Simulation summary

MACE-MPA-0 (machine-learned potential) gives the Ba-Ag compound BaAg2 (P6/mmm) (remark: without LO-TO splitting) a maximum zone-center phonon frequency (no LO-TO splitting) of 117 cm-1.
DFT-r2SCAN gives Hg2AgBSe4 (I-4) (+1.6% isotropic strain within the (001) plane) (remark: without LO-TO splitting) a maximum zone-center phonon frequency (no LO-TO splitting) of 521 cm-1.
vdW-DF-cx predicts that Ca3GeO (Imma) (+2.25% isotropic strain within the (001) plane) (remark: without LO-TO splitting) has a maximum zone-center phonon frequency (no LO-TO splitting) of 377 cm-1.
DFT-r2SCAN predicts that MoV3C4 (molybdenum vanadium carbide) (Pmm2) (remark: without LO-TO splitting) has a maximum zone-center phonon frequency (no LO-TO splitting) of 700 cm-1.